Computed values

* GaLuO₃ in #155: MACE-MPA-0+D3(BJ) (machine-learned potential) formation enthalpy -2.92 eV per atom